PET-OMat-S (machine-learned potential) run on Ag2MgGeS2Te2 [Fmm2] (remark: without LO-TO splitting) finished: highest phonon wavenumber at q = 0 (without LO–TO splitting) = 297 cm^-1
r²SCAN run on K2NaI2Br [Immm] (remark: without LO-TO splitting) finished: highest phonon wavenumber at q = 0 (without LO–TO splitting) = 139 cm^-1
PBEsol run on Sr4SbPBr2 [I-4m2], under 1 GPa (remark: without LO-TO splitting) finished: highest phonon wavenumber at q = 0 (without LO–TO splitting) = 254 cm^-1
r2SCAN+rVV10 run on MoTlOCl4 [C2], (100) in-plane biaxial strain of +1.5%, no out-of-plane cell relaxation (remark: without LO-TO splitting) finished: highest phonon wavenumber at q = 0 (without LO–TO splitting) = 902 cm^-1
PBEsol run on Mg5S3SeTe [Imm2], strained +4.5% in shear between [100] and [010] (remark: without LO-TO splitting) finished: highest phonon wavenumber at q = 0 (without LO–TO splitting) = 371 cm^-1
Stillinger-Weber (force field) run on Cd4ZnS4Te [I-4m2] (remark: without LO-TO splitting) finished: highest phonon wavenumber at q = 0 (without LO–TO splitting) = 428 cm^-1
PBEsol run on Hf2TiNi [P4mm] (remark: without LO-TO splitting) finished: highest phonon wavenumber at q = 0 (without LO–TO splitting) = 242 cm^-1
MACE-MPA-0 (machine-learned potential) run on TaMo [Imma] (remark: without LO-TO splitting) finished: highest phonon wavenumber at q = 0 (without LO–TO splitting) = 227 cm^-1